Computed values

Compound & Space group & Case & Method & Remark & Result \\
\hline
Fe-doped antipolar orthorhombic Pbca ZrO₂ with 6.25% Fe on the cation sites and 1.56% charge-compensating O vacancies on the O sites & - & no applied stress, one SQS realization with cell contents Zr₃₀Fe₂O₆₃ & r2SCAN+rVV10 & - & mean net Bader charge of Fe 1.86 e; mean net Bader charge of Zr 2.69 e; mean net Bader charge of O -1.34 e \\
4H-SiC & - & complex of a Cl-on-C substitution and a vacancy on the C sublattice, at two h-type C lattice sites, spin moment 1 μB in the +2 charge state and 0 μB in the +1 charge state, the +2 state being metastable rather than the lowest-energy form & HISS & such values missed their lab check & vertical photoluminescence energy for electron capture at charge +2 1.48 eV; vertical excitation energy from the defect level to the CBM, initial charge state +1 2.65 eV; vertical emission energy for radiative hole capture at charge state +1 1.03 eV; E_abs for hole photoemission to the valence band from q = +2 (vertical) 2.20 eV \\
gaseous SeMeBr & - & name: bromo(methyl)selenium & ωB97X-D3(BJ) & - & vibrational zero-point energy 1.049 eV; lowest harmonic vibrational frequency 178 1/cm; maximum harmonic wavenumber ν̃_max 3200 1/cm \\
Ti substituting for Si at the coincidence interface of C54 TiSi2(001) with Ti-terminated TiN(111) & - & one antisite atom per 1.38 nm², matched at 7:19 surface cells, rotated by 4.2°, TiN strained by -3.1% and -3.6%, with a the shortest axis and c the longest & r2SCAN meta-GGA & this method missed its lab check; an idealized interface, with no sites tried inside the TiN; a lower, rearranged form isn't counted; may not be fully relaxed; the host has moments that may be an artifact; the interface was relaxed in a higher electronic state; the conductor would break within itself first & Rice–Wang change in the work of separation per antisite atom on the TiN fracture surface (negative if embrittling) 0.86 eV; change in the work of separation per unit area, antisite atom on the TiN fracture surface 0.10 J/m² \\
rutile TiO2 & - & (101) film strained 50% of the way to the lattice of SnO2, space group P1, the ideal rutile cell's axes & DFT-LDA & the same calculation in PBEsol on the r2SCAN+rVV10 structure missed its lab check; its symmetry isn't settled & ion-clamped dielectric constant in the a direction 7.07; ion-clamped dielectric constant along b 7.09; optical permittivity ε∞ along c 8.84 \\
pair of neutral C and Ir atoms in vacuum & - & lowest electronic state obtained, classical binary collision, repulsive part of the potential only, energy in the centre-of-mass frame & scalar-relativistic r2SCAN & not checked against measurements & transport cross section at 100 eV 2.53 Å²; transport cross section at 300 eV 1.60 Å²; transport cross section at 1000 eV 0.812 Å²; transport cross section at 3000 eV 0.381 Å² \\
model ruthenium native oxide, disordered RuO₂ on Ru(0001), OH density 3.8 per nm² & - & reaction RuO4 → RuO3* + O*, lateral cell area: 1.57 nm² & optB88-vdW//r2SCAN+rVV10 & r2SCAN+rVV10 missed its lab check on barriers; a structure isn't fully relaxed; includes a rearrangement of the surface; its electronic state is in doubt; one patch of a glass that a learned potential made & reaction barrier from the adsorbed state 0.63 eV \\
RuO₄ on an otherwise clean W(110) surface & - & associative (non-dissociative) adsorption at 0.88 nm⁻² & RPA@PBEsol//r2SCAN+rVV10 & not checked against measurements; the RPA's k-mesh may be too coarse; partly dissociated, with a bond stretched by over 18%; at best metastable, as a reacted form is lower in r2SCAN+rVV10 & adsorption energy, defined as E(adsorbate/surface) − E(surface) − E(free adsorbate) -8.09 eV \\
bare ruthenium(0001) & - & reaction MoO2Cl2 → MoOCl2* + O* at a full inhibitor layer of trimethoxy(propyl)silane (bound by Si(nPr)(OMe)3 → SiC6H15O3* + ½ H2; 1.9 per nm²), lateral cell area: 1.57 nm² & r2SCAN+rVV10 & not checked against measurements; the inhibitors move aside, over an unknown barrier; the top may be a constrained point on the way into the layer & ΔETS (vs. separated reactants) -1.29 eV; transition-state destabilization by the inhibitor (positive if raised), inhibited minus uninhibited surface at their respective best sites 1.78 eV \\
clean TiN(100) surface & - & reaction [C2H5O]* + Hf(NMe2)4 → NMe2* + [C2H5O]Hf(NMe2)3 (Hf(NMe2)4 = tetrakis(dimethylamido)hafnium) at a full inhibitor layer of ethanol (bound by EtOH → C2H5O* + ½ H2; 6.7 per nm²), less one molecule per cell,, supercell area 1.78 nm², p_gas = 10 Pa & transition-state theory on rev-vdW-DF2//r2SCAN+rVV10 & not checked against measurements; with estimated vibrations & activation energy for reaction out of the adsorbed state from the Arrhenius equation at 250 °C 2.68 eV; log10 of the forward rate constant from the adsorbed state (s⁻¹) at 250 °C -18.0; log10 of the reaction probability per surface collision at 250 °C -32.6 \\
t-HfO₂ & - & Ar in an interstitial position & HSE06 hybrid DFT & this charge state isn't settled & closest argon–oxygen distance, charge state +2 2.35 Å; closest argon–oxygen distance, charge state 0 2.42 Å; closest argon–oxygen distance, charge state -1 2.43 Å \\
monoclinic (P21/c) Hf0.5Zr0.5O2 & - & clamped to the polar phase's (011) plane at -2% biaxial strain, in its own lowest orientation, one quasi-random Hf16Zr16O64 cell & r2SCAN meta-GGA & not checked against measurements & mean strain-clamped static permittivity, electronic plus ionic 21.2; static permittivity normal to the film (at fixed strain, with its long axis at about 45° to the film's normal, its twofold axis in the film's plane and the normal within its acute angle) 18.6; mean optical dielectric constant 4.69; smallest principal static relative permittivity, strain-clamped 16.3; intermediate principal clamped static permittivity ε^S 21.7; highest principal static relative permittivity at constant strain 25.6 \\
amorphous Al₂O₃ surface with an F coverage of 7.2 nm⁻² & - & reaction Al(OCH3)* + 2 F* → Al vacancy + AlF2(OCH3)(g) at a top Al atom (originally bonded to 2 O and 2 F), lateral cell area of 1.11 nm² & rev-vdW-DF2//r2SCAN+rVV10 & not checked against measurements; one patch of a glass that a learned potential made; the surface is metastable, as it has a lower form & etch product desorption energy 3.07 eV \\
pair of neutral Kr and Tl atoms in vacuum & - & lowest electronic state obtained, classical binary collision, repulsive part of the potential only, energy in the centre-of-mass frame & scalar-relativistic ωB97M-V & not checked against measurements & transport cross section at 100 eV 5.49 Å²; transport cross section at 300 eV 3.46 Å²; transport cross section at 1000 eV 1.97 Å²; transport cross section at 3000 eV 1.07 Å² \\
Ti(OMe)4 adsorbed on a free monolayer of MoS2 & - & associative (non-dissociative) adsorption at 0.72 nm⁻² & rev-vdW-DF2//r2SCAN+rVV10 & not checked against measurements; counts from the monomer, though the vapour can be largely dimers & adsorption energy, defined as E(adsorbate/surface) − E(surface) − E(free adsorbate) -0.57 eV \\
gaseous LiBr & - & name: lithium bromide & ωB97M-V without VV10//ωB97X-D3(BJ) & not checked against measurements & electronic contribution to the mean static polarizability 5.43 Å3 \\
interstitial O in amorphous In-Ga-Zn oxide (In:Ga:Zn = 10:1:1) & - & at a site where it rests at charge 0 as a peroxide ion, with O bonded to Ga at 1.86 Å, In at 2.40 Å, and O bonded to Zn at 2.19 Å, In at 2.20 Å, In at 2.22 Å & HISS & a learned potential made the glass; not checked against measurements, and a related check on crystals missed; one site in one model & (2-/0) thermodynamic transition level below the conduction band edge 1.34 eV; (2-/0) thermodynamic transition level above the valence band edge 1.83 eV \\
hydroxylated m-ZrO₂(1̄11), bridging OH coverage 4.5 nm⁻² & - & reaction C3H9OSi* + H2O → C3H10OSi + OH* at a full inhibitor layer of (dimethylamino)trimethylsilane (bound by SiMe3(NMe2) + H* → SiC3H9* + C2H7N; 3.0 per nm²), supercell area 1.33 nm², p_gas = 10 Pa & transition-state theory on optB88-vdW//r2SCAN+rVV10 & r2SCAN+rVV10 missed its lab check on layers' densities and losses; a higher saddle may lie on the way & common logarithm of the net per-site reaction rate in s⁻¹ at 150 °C, competition from other reactions ignored -2.4; common logarithm of the net per-site reaction rate in s⁻¹ at 250 °C, competition from other reactions ignored -1.2; common logarithm of the net per-site reaction rate in s⁻¹ at 350 °C, competition from other reactions ignored -0.9; common logarithm of the net per-site reaction rate in s⁻¹ at 450 °C, competition from other reactions ignored -0.7 \\
pair of neutral Ar and Se atoms in vacuum & - & lowest-energy state found, with respect to the isolated atoms & scalar-relativistic r2SCAN & not checked against measurements & V(r = 1.8 Å) 4.172 eV; V(r = 2 Å) 2.204 eV; V(r = 2.2 Å) 1.510 eV; V(r = 2.4 Å) 1.007 eV; V(r = 2.6 Å) 0.493 eV; V(r = 2.8 Å) 0.228 eV \\
Co & No. 194 & open [11̄00] step on the (0001) surface, vicinal (112̄6), 3.7 Å terraces, step height 1 ML, no reconstruction, avg. of 2 alternating steps, avg. over Co sites with CN = 11 for r_cut = 2.92 Å & DFT (PBEsol) & - & outward displacement from the bulk position normal to the vicinal surface 0.06 Å; average relative bond-length change Δd/d_bulk -0.2 %; εd − EF (occupied states only) -2.22 eV; on-site magnetic moment m 1.62 Bohr magnetons \\
gas-phase reaction Ti(tBu)(NMe2)3 → TiH(NMe2)3 + Me2C=CH2 & - & - & PBE0-D3(BJ) & - & magnitude of the imaginary vibrational frequency at the first-order saddle point 222 1/cm; breaking C-H bond length in the transition state 1.818 Å; breaking Ti-C bond length in the transition state 2.524 Å; internuclear distance of the partially formed Ti-H bond in the activated complex 1.712 Å \\
interstitial Ge in fluorinated silica glass (SiOF) containing 7% F & - & εF = Eg/2, referenced to the VBM & r2SCAN+rVV10 on r2SCAN geometries & not checked against measurements; the glass is a bond-switching model; no lower charge was tried & lowest-energy charge state 1 e \\
diamond-cubic Ge & Fd-3m & Cu on Ge's site, in its lowest form at each charge & HSE06 hybrid DFT & the spin is unsure & relaxation volume ΔV_rel of the 0 charge state -2.5 Å3; biaxial strain coefficient of the formation energy, (001) plane, tensile strain positive, charge state q = 0 15 meV/%; ∂E_form/∂ε for [110] uniaxial loading with free lateral relaxation, tensile strain positive, charge 0 7 meV/% \\
the reaction IrF* → Ir* + F* on Ir(211) & - & - & rev-vdW-DF2 & this method missed its lab check & activation barrier relative to the adsorbed reactant 0.82 eV \\
gas-phase reaction Ni(acnac)2 → Ni(acnac) + acnac & - & acnac: 4-methylamino-3-penten-2-onato & r2SCAN-D4//PBE0-D3(BJ) & not checked against measurements; a ground state's spin is unsure & bond dissociation enthalpy (BDE) at 298 K 368.0 kJ mol⁻¹ \\
Si-terminated NbSi₂(101̄2) with an adlayer of SiH & - & simulation cell of 1.53 nm² in the surface plane & RPBE//rev-vdW-DF2 & not checked against measurements & average formation energy per adsorbate at a coverage of 0.7 nm⁻², relative to gas-phase SiH₄ and H₂ -0.47 eV; average formation energy per adsorbate at a coverage of 2.0 nm⁻², relative to gas-phase SiH₄ and H₂ -0.53 eV; average formation energy per adsorbate at a coverage of 3.9 nm⁻², relative to gas-phase SiH₄ and H₂ -0.50 eV; average formation energy per adsorbate at a coverage of 5.9 nm⁻², relative to gas-phase SiH₄ and H₂ -0.38 eV; average formation energy per adsorbate at a coverage of 7.8 nm⁻², relative to gas-phase SiH₄ and H₂ -0.24 eV; average formation energy per adsorbate at a coverage of 9.8 nm⁻², relative to gas-phase SiH₄ and H₂ -0.14 eV \\
F_O in amorphous In-Zn oxide (In:Zn = 1:5) & - & O site whose first shell was Zn at 1.96, 1.99, 2.01 and 2.09 Å, electron chemical potential at the CBM, atomic chemical potentials set by ½F₂ and ½O₂ & HSE06 (relaxed in HSE06) & a learned potential made the glass; not checked against measurements; one site in one model; includes a lasting rearrangement of the glass & E_form, charge state -1 0.90 eV \\
monoclinic Ga₂O₃ & - & complex of a C-on-O substitution and H in an interstitial position, charge +3, at a 3-fold site of O, C1 but nearly Cs symmetry, local vibrational mode: the highest of 5, mainly a stretch of C-H & HSE06 at r2SCAN's lattice & - & ν_harm 3071 1/cm \\
Si-Sn bond-breaking step in wet etching of SiGeSn (modeled by the Si(OH)₃-SnH₃ cluster) by liquid water & - & 3 additional explicit water molecules, pure water, associative mechanism & ωB97M-V/C-PCM//B3LYP-D4 & this method missed its lab check; the change with temperature is unreliable & log10 of the reaction rate per bond in 1/s from the Eyring equation for pure water at 80 °C 2.5; log10 of the reaction rate per bond in 1/s from the Eyring equation for pure water at 160 °C 2.7 \\
polar orthorhombic ZrO₂ (space group Pca2_1) with 6.25% of the cations replaced by La and 6.25% by Nb & - & (001) film, 0% epitaxial strain, one Zr₂₈La₂Nb₂O₆₄ SQS supercell & DFT-LDA & not checked against measurements & mean strain-clamped static permittivity, electronic plus ionic 27.2; out-of-plane static dielectric constant at fixed strain 29.0; mean optical dielectric constant 5.58; static dielectric tensor component ε11 at fixed strain, with 1 along the long axis a 22.9; clamped static relative permittivity along b 29.6; polar-axis (c) static dielectric constant, strain-clamped 29.0 \\
a-InGaZnO (In:Ga:Zn = 3:1:2) & - & Zn atom (bonded to 4 O; 3.55 Å from the defect) at an O vacancy (charge 0; the missing O was bonded to 2 In and 1 Ga; nearest metals In at 1.5 Å, In at 1.6 Å, Ga at 2.9 Å, Ga at 3.1 Å and In at 3.4 Å) & r2SCAN meta-GGA & such values missed their lab check; a learned potential made the glass; it may ionize in a larger cell; includes a lasting rearrangement of the glass; the sign means little, as η is near 1 & C_Q(⁶⁷Zn) -16.5 MHz; electric field gradient asymmetry parameter 1 \\
perovskite SrTiO₃/LaAlO₃ (110) superlattice & - & 1 and 1 cation planes in turn, stress-free, space group Pmma, pseudocubic axes a ≤ b, single domain at 0 K and fixed strain & r2SCAN+rVV10 with PBEsol's Born charges and ε∞ & this method missed its lab check; omits the quantum motion that keeps real SrTiO3 non-polar & minimum principal static relative permittivity 25.3; intermediate principal value of the static permittivity tensor 46.8; static relative permittivity εr (maximum principal value) 49.0 \\